r2SCAN run on hydrogen interstitial defect in amorphous In-Ga-Zn oxide of metal composition In:Ga:Zn = 1:1:2, site-averaged (remark: a learned potential made the glass; not checked against measurements; the RPA puts such levels lower in energy) finished: transition level below conduction band (+1/-1, counting only the hydride at -1) = -1.03 eV
r2SCAN run on wurtzite Al0.75Sc0.25N with Hf on 6.25% of the cation sites and compensating vacancies on 2.08% of the cation sites, stress-free, one quasi-random Al32Sc12Hf3N48 cell, single domain (remark: not checked against measurements) finished: elastic constant C11 = 305 GPa, elastic constant C12 = 150 GPa, elastic constant C13 = 125 GPa, elastic constant C33 = 219 GPa, elastic constant C44 = 107 GPa
r2SCAN run on O-vacancy defect near the interface of an amorphous SiO2 film on amorphous InGaZnO4, 1.3 Å into the amorphous InGaZnO4 from interface 1, total charge +1, reaction: H in the O vacancy → the vacancy + H on a nearby anion (remark: one path at one site in one model; the products have a lower arrangement; only H's modes are counted; not checked against measurements) finished: zero-point correction to the forward barrier (with hydrogen) = -0.069 eV, zero-point correction to the forward barrier (with deuterium) = -0.049 eV, zero-point correction to the reverse barrier (with hydrogen) = -0.171 eV, zero-point correction to the reverse barrier (with deuterium) = -0.121 eV, zero-point correction to the reaction energy (with hydrogen) = 0.101 eV, zero-point correction to the reaction energy (with deuterium) = 0.072 eV
r2SCAN+rVV10 on rescaled rev-vdW-DF2 geometries run on outward oxygen transport at the (110)-oriented tantalum surface, oxygen at 1.6 atoms per nm², moving from its lowest energy minimum at depths of 2.15 to 4.3 Å to its lowest at depths up to 2.15 Å finished: overall barrier (without zero-point energy) = 1.53 eV
PBEsol on r2SCAN+rVV10 geometries run on m-Hf0.5Zr0.5O2 (-111) slab in vacuum (P21/c, 4 cation layers), alternating Hf and Zr planes, bare surfaces (remark: not checked against measurements) finished: surface energy (mean of both faces) = 1.1 J/m², energy relative to the bulk monoclinic (P21/c) phase = 386.3 meV per cation, magnitude of the difference between its faces' vacuum levels = 0.01 eV
ωB97M-V//r2SCAN+rVV10 run on dried a-SiO2 substrate with strained Si exposed at the surface and free OH at 1.4 groups/nm², HfCl4 adsorbed on a full inhibitor layer of aniline (bound by aniline → C6H6N* + H*; 1.4 per nm²), less one molecule per cell,, A = 1.45 nm² per cell (remark: not checked against measurements; one patch of a glass that a learned potential made; the slab has a lower form) finished: molecular adsorption energy (negative if bound) = -1.45 eV
HSE06 on r2SCAN geometries run on non-crystalline In–Ga–Zn oxide with [In]:[Ga]:[Zn] = 2:1:3, In atom (neighbours O at 2.03, 2.16, 2.18 and 2.27 Å; nearest metal Zn at 2.80 Å; 1.98 Å from the defect) with the most spin in its sphere at an O vacancy (charge +1; the missing O was bonded to 1 In and 2 Zn; nearest metals Zn at 1.5 Å, In at 2.0 Å, Zn at 2.6 Å, Zn at 3.3 Å and Zn at 3.4 Å) (remark: a learned potential made the glass; it may ionize in a larger cell; this form is never the stable one in HSE06) finished: net s spin on the atom (in its PAW sphere) = 0.082 electrons, net p spin on the atom (in its PAW sphere) = 0.050 electrons, net d spin on the atom (in its PAW sphere) = 0.017 electrons
CCSD(T)//PBE0-D3(BJ) run on the gas-phase reaction AlBr3 + H2S → AlBr2(SH) + HBr (remark: not checked against measurements) finished: reaction enthalpy at 298 K = 40.9 kJ/mol
r2SCAN ΔSCF on r2SCAN+rVV10 geometries run on bare (110) face of RuAl, surface Ru atom (bonded to 6 Al and 4 Ru, and to Cl of the adsorbate; 0.1 Å above the adsorbate-free surface's top heavy atom; one of 3 alike) beside reacted GaCl3 (split into ClGa (on Ru) and 2 × Cl (on Al and Ru)), areal coverage of 1.00 per square nanometer (remark: its lab check passed, but had no case like this; other products may be lower) finished: core-level Ru 3d5/2 binding-energy shift (relative to the substrate's own line) = -0.02 eV, initial-state part of the Ru 3d5/2 shift (relative to the substrate's own line) = 0.12 eV, final-state (screening) part of the Ru 3d5/2 shift (relative to the substrate's own line) = -0.14 eV
RPBE//r2SCAN+rVV10 run on initially bare TiN(100) after substitution of 5.6 N/nm² by O, removal of one surface atom as TiO2(g), surface area of 0.71 nm² per cell (remark: not checked against measurements; an upper bound) finished: removal energy (at the easiest site found, with any ligands taken from the surface) = 8.23 eV
B3LYP-D4/C-PCM run on intermediate that forms as HF cleaves the Y–O bond of an aqueous Y(OH)2(H2O)-OY(OH)2(H2O) cluster representing Y2O3, 3 further explicit waters, etchant at 1 mol/L, a path on which the metal first binds the new group; at this point: with the bond whole and a new group other than water on the metal finished: Y-O distance (bond to the leaving group) = 2.259 Å, Y-F distance (new bond) = 2.117 Å, angle between the new bond and the bond to the leaving group = 129 degrees
rev-vdW-DF2 run on GaCl3 adsorbate on the clean (111) surface of rhodium, coverage 1.01 per nm², reacted: split into GaCl (on Rh) and 2 × Cl (on Rh), 2 Ga-Cl bonds opened (remark: the same calculation in r2SCAN+rVV10 missed its lab check; counts from the monomer, though the vapour can be largely dimers; other products may be lower) finished: reactive adsorption energy from the gas (negative if exothermic) = -3.39 eV
LAK on r2SCAN geometries run on amorphous In-Ga oxide (In:Ga = 1:1), O atom (bonded to 3 In; 1.77 Å from the defect) at interstitial H (charge +1; as a hydroxyl; nearest metals Ga at 2.4 Å, In at 2.6 Å, In at 2.6 Å, In at 2.9 Å and In at 3.2 Å) (remark: such values missed their lab check; a learned potential made the glass) finished: quadrupole coupling C_Q of ¹⁷O = 3.98 MHz
optB88-vdW//rev-vdW-DF2 run on an adlayer of CH3O on Al/Rh-terminated RhAl(110), 1.01 nm² cell (remark: not checked against measurements; the surface itself rearranges; may be far too high, as forms that rebuild the surface were set aside) finished: mean formation energy per adsorbate (11.9 per nm², against CH4(g), H2O(g) and H2(g)) = 0.58 eV
RPBE on rescaled r2SCAN geometries run on Ag in No. 225, pair of substitutional Ga and In atoms on the Ag sublattice, 3.06 Å pair in a 108-site cell, parent sites 2.90 Å apart, 4 host atoms common to both first shells (remark: the same calculation in r2SCAN missed its lab check on indium's pairs in Cu and Ag) finished: binding energy (positive if they attract) = -0.031 eV
HSE06 run on gallium phosphide (GaP), O_i defect, q = -2 finished: distance from O to Ga (the 4 nearest Ga) = 2.05 Å, stretching force constant between O and Ga (the 4 nearest Ga) = 2.6 eV/Å², distance from O to P (the 6 nearest P) = 2.87 Å, stretching force constant between O and P (the 6 nearest P) = 3.0 eV/Å²
ωB97M-V/SMD//B3LYP-D4 run on aqueous reaction that forms 2 mol of Hf(OH)4 from 1 mol each of H2O and Hf(OH)3(OHf(OH)3), undissociated species, c = 1 mol/L, pure H2O as implicit solvent only (remark: checked against only a few measurements) finished: Gibbs energy of reaction at 25 °C = 4.7 kJ/mol, electronic energy of reaction = 36.6 kJ/mol
HSE06 run on rutile TiO2 in P42/mnm, vacancy of O next to a vacancy of Ti, charge -1, spin 1/2, about C1 symmetry, nucleus: O with 2 Ti at 1.98 to 2.01 Å, with the most spin (remark: this charge is never the stable one) finished: isotropic ¹⁷O hyperfine coupling a = -45.0 MHz, axial ¹⁷O hyperfine coupling b (A∥ = a + 2b) = -127 MHz, quadrupole coupling eQVzz/h of ¹⁷O = -14.4 MHz, field-gradient asymmetry η = 0.34, net spin on the atom (in its Voronoi cell) = 0.872 electrons, net s spin on the atom (in its PAW sphere) = 0.012 electrons
rev-vdW-DF2//r2SCAN+rVV10 run on otherwise clean Si(001)-2×1, with its top layer of Ge, reaction H* + H* → H2(g) (recombinative desorption) at neighbouring atoms of two dimers in one row (Ge-H and Ge-H), 2.36 nm² cell (remark: not checked against measurements; a state with two lone dangling bonds may have a lower, spin-polarized form) finished: reaction energy (to the separated products) = 0.49 eV, reaction energy (to the adsorbed products, before desorption) = 0.42 eV, desorption energy of the gaseous product = 0.07 eV
scalar-relativistic r2SCAN run on neutral Ga atom interacting with a neutral Y atom in vacuum, lowest unrestricted SCF solution located finished: net number of unpaired spins (0.3 Å apart) = 2, net number of unpaired spins (0.35 Å apart) = 2, net number of unpaired spins (0.4 Å apart) = 2, net number of unpaired spins (0.45 Å apart) = 2, net number of unpaired spins (0.5 Å apart) = 2, net number of unpaired spins (0.6 Å apart) = 4
PBEsol run on anatase TiO2 with 1 Sc for Ti and 1 interstitial H in 8 formula units, lowest arrangement found, stress-free, space group Cm, the ideal anatase cell's axes a ≤ b (remark: not checked against measurements) finished: lattice constant a = 3.790 Å, lattice constant b = 3.801 Å, lattice constant c = 9.681 Å, volume per formula unit = 34.87 Å³, largest deviation of a cell angle from 90° = 0.2 degrees
ωB97M-V/SMD//B3LYP-D4 with 12 explicit outer waters and a learned potential's vibrations run on aqueous conversion of [Fe(C2H2N3)(H2O)5]⁺ (octahedral, quintet, ligand bound by 1 ring N) to [Fe(C2H3N3)(OH)(H2O)4]⁺ (octahedral, quintet, ligand bound by 1 ring N, protonated at ring N), balanced by liquid water; ligand, in any protonation state: 1,2,4-triazole (remark: not checked against measurements; unsure by about 10 kJ/mol) finished: standard Gibbs energy change at 25 °C = 12.0 kJ/mol
ωB97M-V//r2SCAN+rVV10 run on amorphous Si3N4 with 4.3 NH2 and 4.3 NH per nm², reaction N-H* + Hf(MeCp)2Me(OMe) → N-Hf(MeCp)2Me* + MeOH (Hf(MeCp)2Me(OMe) = methoxo(methyl)bis(methylcyclopentadienyl)hafnium) at a full inhibitor layer of acetylacetone (enol) (bound by Hacac + NH2* → C5H7O2* + NH3; 3.4 per nm²), 1.16 nm² cell (remark: not checked against measurements; from a constrained structure, not a true saddle; its edge-sharing tetrahedra may be unusually reactive; one patch of a glass that a learned potential made; the slab has a lower form) finished: transition-state energy (relative to the separated reactants) = 7.63 eV, activation barrier (from the adsorbed state) = 8.55 eV, shift of the transition-state energy by the inhibitor (inhibited less uninhibited surface, each at its best site) = 7.81 eV
r2SCAN+rVV10//rev-vdW-DF2 run on N2 adsorbed on Co/Si-terminated CoSi2(110) (remark: the same calculation in rev-vdW-DF2 missed its lab check) finished: adsorption energy (negative if bound) = -0.71 eV, formation energy (against NH3(g) and H2(g)) = 1.28 eV